Calculated properties

Compound & Space group & Functional & Result \\
\hline
Ba$_3$In$_2$O$_5$Cl$_2$ & No. 139 & the study of doping limits (r2SCAN, against HSE06's band edges) & n-type Fermi-level limit below E$_C$ 0.07 eV; p-type doping limit above the VBM 0.54 eV \\
ordered Mg$_{0.2}$Zn$_{0.8}$Se & No. 156 & the study of doping limits (r2SCAN, against HSE06's band edges) & n-type Fermi-level limit below E$_C$ -0.14 eV; p-type doping limit above the VBM -0.24 eV \\
Tm$_2$S$_3$ & No. 62 & the study of doping limits (r2SCAN, against HSE06's band edges) & n-type Fermi-level limit below E$_C$ -1.017 eV; p-type doping limit above the VBM 0.08 eV \\
Cd5TeSe4 & P3m1 & the study of doping limits (r2SCAN+rVV10, against HSE06's band edges) & n-type Fermi-level limit below E$_C$ -0.65 eV; p-type doping limit above the VBM -0.65 eV; lower of the n-type and p-type doping limits -0.65 eV \\
Ba$_4$HfO$_6$ & No. 167 & the study of doping limits (r2SCAN, against HSE06's band edges) & n-type Fermi-level limit below E$_C$ 0.56 eV \\
RbAgZrTe$_3$ & No. 11 & the study of doping limits (r2SCAN, against HSE06's band edges) & n-type Fermi-level limit below E$_C$ -0.267 eV; p-type doping limit above the VBM -0.47 eV \\
C2N2S & Cmce & the study of doping limits (r2SCAN+rVV10, against HSE06's band edges) & n-type Fermi-level limit below E$_C$ 1.84 eV; p-type doping limit above the VBM 1.71 eV \\
Ga$_3$SiCN$_3$ & No. 6 & the study of doping limits (r2SCAN+rVV10, against HSE06's band edges) & n-type Fermi-level limit below E$_C$ 0.94 eV; p-type doping limit above the VBM 2.10 eV \\
Pb2TeS & R-3m & the study of doping limits (r2SCAN+rVV10, against HSE06's band edges) & n-type Fermi-level limit below E$_C$ -0.086 eV; p-type doping limit above the VBM -0.19 eV \\
RbLiMoO$_4$ & No. 9 & the study of doping limits (r2SCAN+rVV10, against HSE06's band edges) & n-type Fermi-level limit below E$_C$ 0.88 eV \\
MgGa$_2$SnAs$_4$ & No. 121 & the study of doping limits (r2SCAN+rVV10, against HSE06's band edges) & n-type Fermi-level limit below E$_C$ 0.19 eV; p-type doping limit above the VBM 0.55 eV; max(n-type doping limit below CBM, p-type doping limit above VBM) 0.55 eV \\
BaBiBS$_4$ & No. 12 & the study of doping limits (r2SCAN+rVV10, against HSE06's band edges) & n-type Fermi-level limit below E$_C$ 0.47 eV \\
Li$_2$ZnGeO$_4$ & No. 7 & the study of doping limits (r2SCAN, against HSE06's band edges) & n-type Fermi-level limit below E$_C$ 0.55 eV; p-type doping limit above the VBM 1.74 eV \\
CaHf(BO$_3$)$_2$ & No. 148 & the study of doping limits (r2SCAN, against HSE06's band edges) & n-type Fermi-level limit below E$_C$ 1.54 eV; p-type doping limit above the VBM 1.43 eV \\
Cu$_4$CdGe$_2$S$_7$ & No. 9 & the study of doping limits (r2SCAN, against HSE06's band edges) & n-type Fermi-level limit below E$_C$ 0.87 eV; p-type doping limit above the VBM 0.17 eV; max(n-type doping limit below CBM, p-type doping limit above VBM) 0.87 eV \\